Computed values

According to hybrid DFT (HSE06), N substituting for O (next to 1 Co and 3 Cr) in CoMgCr4O8 in F-43m (6.25% N doping) (remark: not the ground state) has a calculated largest eigenvalue gap in the neighborhood of the Fermi level of 1.963 eV, a calculated energy separation between the highest filled and lowest empty states of 1.466 eV, a total spin magnetic moment of the cell of 29 Bohr magnetons and a largest atomic spin magnetic moment of 2.909 Bohr magnetons.
According to DFT (LDA), a sheet of SnGeSeTe in Pmc21 (1 layer) (remark: doubtful) has an electron affinity (EA) of 3.77 eV.
According to DFT (PBEsol), Y4InCu3 in Im-3m has a DOS within ~0.4 eV of EF of 0.869 states/eV per atom, a G_VRH of 37.93 GPa, a Hill Young's modulus EH of 96.89 GPa, a formation energy referenced to the Pm-3m phases of YCu and YIn of 56.88 meV per atom, a Hill-averaged Poisson ratio of 0.277 and a polycrystalline longitudinal elastic wave velocity vl of 4.424 km/s.
According to optB86b-vdW, a neutral Ru-on-Te antisite defect in RuTe2 in Pa-3 (supercell size: 24 atoms) has a total spin magnetic moment of the cell of 1.96 Bohr magnetons and a largest atomic spin magnetic moment of 1.020 Bohr magnetons.
At the HSE06@PBE level, a two-dimensional crystal of GaAsP2Se6 in R3 (N = 2 layers) shows an ionisation energy of 5.44 eV.
According to PBE+D3(BJ), a two-dimensional crystal of Hf3ZrS8 in P2/m (thickness 1 layer) has an electron affinity (EA) of 5.21 eV.
At the DFT (PBE) level, the (100) facet of LaSbOSe2 in P4/nmm (film 8.1 angstroms in thickness) shows an electron affinity (EA) of 4.17 eV.
At the vdW-DF-cx level, the (001) facet of PtCo2Si6 in Immm (film 11.5 angstroms in thickness) (remark: doubtful: it includes the strain energy of another functional's geometry) shows a surface energy of 2.14 J m-2.